Simulation summary

At the r2SCAN+rVV10 level, the band of the O-H stretch of hydrogen-bonded OH bonded to three Mg (2 modes per cell) at the reacting site after the step O-H* + MoO2Cl2 → O-MoO2Cl* + HCl on hydroxylated MgO(111), with 13.1 bridging OH per nm² (cell area 0.9 nm²) (remark: not checked against measurements; the product may have lower forms) shows an absolute IR intensity A per cell (E-field perpendicular to the surface) of 45 km/mol. According to r2SCAN-D4//ωB97X-D3(BJ), the reaction PH(SiH3)(g) + e⁻ → PH(g) + SiH3⁻(g) (remark: not checked against measurements) has a thermochemical onset at 0 K of 1.47 eV. According to rev-vdW-DF2, CH2CH(C)O adsorbed on Mo(321) has a shortest interfacial C–Mo bond, adsorbate C to surface Mo of 2.12 angstrom, a shortest interfacial O–Mo bond, adsorbate O to surface Mo of 2.05 angstrom, a longest C-C bond length in the adsorbate of 1.56 angstrom, a d_max(C-H) within the adsorbate of 1.11 angstrom and a C-O bond length of the adsorbed species of 1.53 angstrom. At the HSE06+D3(BJ)//r2SCAN+rVV10 level, a single Ni adatom on monolayer 1T-HfS2 (unreacted with the surface) (remark: the same calculation in r2SCAN+rVV10 missed its lab check) shows a −E_ads, relative to the free atom (positive for stable adsorption) of 3.35 eV. At the transition-state theory on r2SCAN+rVV10 level, the reaction Hf(NMe2)4 → Hf(NMe2)3* + NMe2* (Hf(NMe2)4 = tetrakis(dimethylamido)hafnium) at a full inhibitor layer of acetic acid (bound by AcOH + OH* → C2H3O2* + H2O; 4.1 per nm²) on amorphous MoO3 with 4.1 OH per nm² (a model of molybdenum's native oxide) (1.46 nm² cell, gas at 10 Pa) (remark: not checked against measurements; a lower path may exist; a structure isn't fully relaxed; from a constrained structure, not a true saddle; includes a rearrangement of the surface; one patch of a glass that a learned potential made; other bonds change too; the product can fall back, so it assumes a further step that takes 1 s; the reference layer relaxed to a lower form; with estimated vibrations) shows a base-10 logarithm of the per-site net rate in s⁻¹ at 150 °C, assuming no competing reactions of -4.4, a base-10 logarithm of the per-site net rate in s⁻¹ at 250 °C, assuming no competing reactions of -4.6 and a base-10 logarithm of the per-site net rate in s⁻¹ at 350 °C, assuming no competing reactions of -6.4. According to HSE06 ΔSCF on r2SCAN geometries, a Ga atom (with a share of the trapped electrons; neighbours O at 1.85, 1.89 and 1.92 Å; nearest metal In at 2.69 Å; 1.4 Å from the defect) at an O vacancy (charge 0; the missing O was bonded to 3 In and 1 Ga; nearest metals Ga at 1.4 Å, In at 1.8 Å, In at 2.3 Å, In at 2.9 Å and Ga at 3.7 Å) in amorphous In-Ga-Zn-O (In:Ga:Zn = 3:2:1) (remark: not checked against measurements; a learned potential made the glass; the structure isn't a minimum in HSE06) has a core-electron binding energy shift ΔCEBE of Ga 2p from the Ga mean in the defect-free film of -0.54 eV. At the ωB97X-D3(BJ) level, gaseous Zn(SMe)2⁻ (doublet, anion of: bis(methanethiolato)zinc) shows a zero-point energy of 2.105 eV. At the r2SCAN meta-GGA level, the asymmetric 52.2° grain boundary (5 -11 3)/(-5 -9 7) (Σ31) in fcc Ir shows a distance from the center of the largest interstitial hole to the nearest nucleus of 2.25 angstrom. At the TASK on r2SCAN geometries level, Zr-doped InGaZnO4 (R3m, 6.25% of Ga sites, 7.7×10²⁰ cm⁻³) (crystalline, Ga and Zn in distinct layers, ordered neutral dopants, lattice constants fixed at pristine r2SCAN values, SOC neglected) (remark: not checked against measurements) shows a free-electron density normalized to the dopant density (n/N_dop) of 1. At the HISS level, Hf-site Mo (Mo_Hf) in monoclinic HfO2 (spin magnetic moments of 1 and 0 μB in charge states -3 and -4, respectively, metastable in charge state -3) (remark: one charge is never the lowest (negative U); the host also self-traps holes; such values missed their lab check) shows a vertical emission energy for recombination of a valence band hole with the defect in charge state -4 of 5.41 eV. At the r2SCAN meta-GGA level, the Ni self-interstitial (Ni_i) in Ni5Al3 (Cmmm) (Ni-Ni split interstitial at Ni site, oriented near ⟨010⟩, cell with a < b) shows an Ω_rel (supercell size: 128 sites) of 18.6 Å^3. According to rev-vdW-DF2, Ti(HI)(NH)I3 adsorbed on the N/Ti-terminated TiN(100) surface has a shortest interfacial Ti–N bond, adsorbate Ti to surface N of 2.02 angstrom, a minimum Ti-Ti bond length between adsorbate and surface of 2.85 angstrom, a shortest interfacial I–Ti bond, adsorbate I to surface Ti of 2.88 angstrom, a shortest interfacial N–Ti bond, adsorbate N to surface Ti of 2.00 angstrom, a d_max(Ti-I) within the adsorbate of 3.30 angstrom and an I-H bond length of the adsorbed species of 1.64 angstrom. According to r2SCAN meta-GGA, a Ga atom (bonded to 5 O; 3.48 Å from the defect) at interstitial H (charge -1; as a hydroxyl; nearest metals Ga at 2.4 Å, Zn at 2.6 Å, Zn at 2.6 Å, In at 2.8 Å and Ga at 2.9 Å) in amorphous In-Ga-Zn-O (In:Ga:Zn = 2:2:1) (remark: not checked against measurements; a learned potential made the glass; it may ionize in a larger cell; metals trap two of the electrons, and in HSE06 such forms are almost never as stable as charge +1; without the cell's charged background, about 0.2 eV higher per unit of positive charge; with the core hole its sign may differ) has a Ga 1s binding energy shift in the initial-state approximation, relative to the Ga mean in the pristine film of -0.40 eV and an initial-state chemical shift of the Ga 1s XPS binding energy from the same atom's defect-free value of -0.04 eV. At the PBE0-D3(BJ)//ωB97X-D3(BJ) level, the gas-phase ion-pair formation e⁻ + SiF2(NH2)2 → SiF(NH2)2⁺ + F⁻ + e⁻ (remark: not checked against measurements) shows a thermochemical onset at 0 K of 9.99 eV. At the r2SCAN (VASP) level, In_Ga at the (111) intrinsic stacking fault in GaP (F-43m) (net charge 0 e) (remark: not checked against measurements) shows a ΔE_seg (site adjacent to the fault plane, nearest position, negative = segregation favored) of -0.043 eV and a change in the fault energy per 1% of sites (of the Ga sites, estimated for a dilute random solution) of -0.4 mJ/m². At the HSE06 hybrid DFT level, V on Zn's site in wurtzite ZnO (P63mc) (charge +3) shows a minimum principal value of the onsite force-constant tensor Φii of the vanadium atom of 45.8 eV/Å², an on-site IFC of V (intermediate axis) of 47.9 eV/Å² and an on-site spring constant k_max of vanadium in the direction of greatest stiffness of 47.9 eV/Å².